First-principles data

InLi2RbCl6 (space group #148), neutral V_{Cl}, supercell size: 30 atoms / r2SCAN+D3(BJ)-ATM / net spin moment of the cell 1 μB / largest spin moment on one atom 0.297 μB
ZnBaCO3F2 (space group #176), B_{C}, 25% B doping / r2SCAN+D3(BJ) / net spin moment of the cell 1 μB / largest spin moment on one atom 0.202 μB
VCsP2S7 (space group #5), Ge_{P}, 1/6 substitution / GGA-PBEsol / net spin moment of the cell 5 μB / largest spin moment on one atom 1.507 μB
monoclinic magnesium tungstate, Cu_{Mg}, 25% Cu doping / r2SCAN meta-GGA / net spin moment of the cell 1 μB / largest spin moment on one atom 0.723 μB
ordered Cd0.5Hg0.5Te (space group #156), Au_{Hg} (site 2 of 2), 1/8 substitution / TM (remark: doubtful) / net spin moment of the cell 0.379 μB / largest spin moment on one atom 0.045 μB
Cs2TlTiCl6 (space group R-3), Se substituting for Cl, 1 in 18 / r2SCAN meta-GGA / net spin moment of the cell 2 μB / largest spin moment on one atom 0.872 μB
Bi2Sb2S3Te3, neutral Bi vacancy in a sheet, 20-atom cell / HSE06 hybrid DFT (remark: doubtful) / net spin moment of the cell 0.000 μB / largest spin moment on one atom 0.032 μB
NiMgO2 (space group #47), Cl_{O} (next to 4 Mg and 2 Ni), 1/24 substitution / mBEEF (remark: doubtful) / net spin moment of the cell 0.000 μB / largest spin moment on one atom 1.535 μB